First-principles data

Formula; Space group; System; Method; Remark; Result
MgMnTeO6; P312, no. 149; at 8 GPa; DFT (LDA); not the ground state; "m_h* (harmonic average over directions) 2.729 m_e; largest on-site spin moment 2.544 μ_B"
K2AsGeH; P21/m, no. 11; -; DFT-HSE06; -; computed E_g^dir 0.992 eV
Sr4PBiS; I4mm, no. 107; -; DFT-HSE06; -; computed band gap E_g 1.0 eV
CaCo3CuB; P6/mmm; -0.75% biaxial strain in the (0001) plane; PET-OMat-S (machine-learned potential); -; "total energy per atom referenced to zero strain 0.790 meV per atom; mean biaxial stress (tension positive) -1.341 GPa"
K4LiCuAsP; Cm, no. 8; -; PET-OMAD-S (machine-learned potential); -; lowest zone-centre optic mode frequency (negative when imaginary) 76.37 cm⁻¹
WTiO4 (tungsten titanium oxide); I41md, no. 109; +2.4% biaxial strain in the (001) plane; DFT-r2SCAN; doubtful; total energy per atom referenced to zero strain 14.11 meV per atom
hexagonal perovskite barium nickelate; -; +2% biaxial strain in the (0001) plane, other dimensions held; MACE-MPA-0 (machine-learned potential); -; "total energy per atom referenced to zero strain 8.355 meV per atom; mean biaxial stress (tension positive) 4.783 GPa"
Gd6CoTe2 (gadolinium cobalt telluride); P-62m, no. 189; -1% uniaxial strain along [0001]; DFT-PBEsol; -; V/N 26 A^3/atom